DFT results

InBiO2, (10-10) surface slab, film thickness ~9 Å, plane indexed on the ordered lattice, As replacing the outermost Bi atoms | HISS+SOC | average DOS within approximately ±0.2 eV of the Fermi level 0.127 states/eV per atom
TaNiAl2 in P4/mmm, no. 123 | HSE | average DOS within approximately ±0.2 eV of the Fermi level 0.300 states/eV per atom | ⟨v_F⟩ 6.102 10⁵ m/s